Simulation summary

SOGGA gives Sr2Pd6BSi in R-3m a density of states within about 0.4 eV of the Fermi level of 0.382 states/eV per atom.

HLE17 predicts that Ni3IrB2 in C2/m has a density of states within about 0.4 eV of the Fermi level of 0.518 states/eV per atom.

PBEsol predicts that GaNi2Ca2C in Immm has a density of states within about 0.4 eV of the Fermi level of 0.431 states/eV per atom.

MS-PBEl predicts that AlTi2C MAX phase in P63/mmc has a density of states within about 0.4 eV of the Fermi level of 0.372 states/eV per atom.

HSE03 gives P substituting for Sb in Sc2SbBi in P63/mmc (25% P) a density of states within about 0.4 eV of the Fermi level of 0.196 states/eV per atom.

r2SCAN predicts that neutral v_Ta (14-fold site) in V3Ta4 in P6/mmm (periodic cell with 28 atoms) has a density of states within about 0.4 eV of the Fermi level of 1.032 states/eV per atom.

N12 predicts that Cd_Ca in Cu2CaSr2 in P4/mbm (1/6 substitution) has a density of states within about 0.4 eV of the Fermi level of 0.644 states/eV per atom.

mBEEF gives TaHfSSe3 in P3m1 a density of states within about 0.4 eV of the Fermi level of 0.344 states/eV per atom.

SOGGA11 gives Pd_Ni in Sn6CuNi in R-3 (1/4 substitution) a density of states within about 0.4 eV of the Fermi level of 0.439 states/eV per atom.

MS0 predicts that hcp metallic silver in P63/mmc has a density of states within about 0.4 eV of the Fermi level of 0.286 states/eV per atom.

BEEF-vdW predicts that Si_Sn in SnIn2Rh2 in P4/mbm (1/6 substitution) has a density of states within about 0.4 eV of the Fermi level of 0.487 states/eV per atom.

r2SCAN gives NiCr2B2 in Immm a density of states within about 0.4 eV of the Fermi level of 0.581 states/eV per atom.